| Formula | Symmetry | Theory | Remark | Result |
|---|---|---|---|---|
| Au3Cu3Sn2 | Pmmm | TM | doubtful: it includes the strain energy of another functional's geometry | formation energy per atom -0.1 eV atom⁻¹ |
| Nb3VSi2Sn2 | P-6m2 | PET-OMat-S (machine-learned potential) | - | volume per atom 19 Å³/atom |